Calculated properties

With r²SCAN, we obtain for La6O5N in C2/m a unscreened plasma energy of free electrons of 5.82 eV, a least unscreened plasma energy over polarisations of 5.60 eV, a lowest plasmon of 2.66 eV, a width of clear window above plasmon of 0.15 eV, a plasmonic quality −ε1/ε2 at 633 nm of 2.6 and a sunlight absorbed by an opaque piece of 26 %.
With r²SCAN, we obtain for Zr4CN3 in R-3m a unscreened plasma energy of free electrons of 6.98 eV, a least unscreened plasma energy over polarisations of 5.99 eV, a lowest plasmon of 15.23 eV, a plasmonic quality −ε1/ε2 at 633 nm of 4.8, a sunlight absorbed by an opaque piece of 25 % and a daylight through a 10 nm film of 77 %.
Calculations on SrAg2Zn2 in I4/mmm with r²SCAN yield a unscreened plasma energy of free electrons of 6.11 eV, a least unscreened plasma energy over polarisations of 4.86 eV, a lowest plasmon of 8.46 eV, a plasmonic quality −ε1/ε2 at 633 nm of 1.4, a sunlight absorbed by an opaque piece of 21 % and a daylight through a 10 nm film of 33 %.
Calculations on Rb4Ag3Cl10 in I4/mmm with r2SCAN+rVV10 yield a unscreened plasma energy of free electrons of 2.45 eV, a least unscreened plasma energy over polarisations of 0.28 eV, a lowest plasmon of 2.06 eV, a width of clear window above plasmon of 3.56 eV, a plasmonic quality −ε1/ε2 at 633 nm of 0.17 and a sunlight absorbed by an opaque piece of 59 %.
With r²SCAN, we obtain for Pd2MnIn in Fm-3m a unscreened plasma energy of free electrons of 7.33 eV, a lowest plasmon of 11.99 eV, a plasmonic quality −ε1/ε2 at 633 nm of 0.67, a sunlight absorbed by an opaque piece of 33 %, a daylight through a 10 nm film of 47 % and a mean interband ε2 from 800 to 2500 nm of 6.0.
With r²SCAN, we obtain for Y2AgAl in P4/mmm a unscreened plasma energy of free electrons of 3.78 eV, a least unscreened plasma energy over polarisations of 3.70 eV, a lowest plasmon of 12.31 eV, a plasmonic quality −ε1/ε2 at 633 nm of 0.17, a sunlight absorbed by an opaque piece of 44 % and a daylight through a 10 nm film of 25 %.
With r²SCAN, we obtain for Hf3CoIn in P21/m a unscreened plasma energy of free electrons of 3.00 eV, a least unscreened plasma energy over polarisations of 1.79 eV, a lowest plasmon of 15.73 eV, a sunlight absorbed by an opaque piece of 44 %, a daylight through a 10 nm film of 22 % and a width of hyperbolic range of 0.00 eV.
With r²SCAN, we obtain for TaNb2W in P4/mmm a unscreened plasma energy of free electrons of 8.35 eV, a least unscreened plasma energy over polarisations of 8.26 eV, a lowest plasmon of 14.17 eV, a plasmonic quality −ε1/ε2 at 633 nm of 0.02, a sunlight absorbed by an opaque piece of 33 % and a daylight through a 10 nm film of 21 %.